Simulation summary

formula, symmetry, case, method, remark, result
C11b NbSi2, -, "neutral Vac(Nb) center, 27-atom supercell", PBEsol, -, mean outward shift of the defect site's first shell of neighbours 0.034 Å; largest shift of a host atom 0.087 Å
Cu2SO, -, sheet, PBEsol, doubtful: the cell and its end members may not have kept one structure, energy of mixing from CuO and CuS as such sheets 176.5 meV/atom
Cu, -, "film, in (0001) orientation,, thickness of about 8 Å, with substitution of the outermost Cu by Ru", PBEsol, -, mean distance to the nearest neighbour 2.523 Å; height between the outermost atoms 6.425 Å; distance from a replaced site to the nearest atom of the rest of the film 2.612 Å
AlB2-type TiB2, P6/mmm, "Sc substituting for Ti, 1 in 8", r2SCAN+D3(BJ)-ATM, -, substitution energy 0.68 eV